PET-OMAD-S (machine-learned potential) run on GeSi11 [P31m] finished: bulk modulus = 83 GPa
rMS-RPBEl run on FePt2Ni [P4/mmm], -1.5% equibiaxial strain in (001) finished: computed band gap = 0.00 eV
PBEsol run on Ti2TaMoCo12 [Fmm2] finished: lattice constant a = 8.068 Å, lattice constant b = 10.06 Å, lattice constant c = 8.899 Å, density = 9.926 g/cm³, mean distance to the nearest neighbour = 2.455 Å, shortest distance from Ti to its first shell of neighbours = 2.508 Å
SevenNet-l3i5 (machine-learned potential) run on BaSrRh2O6 [P3m1] finished: energy of formation = -1.60 eV per atom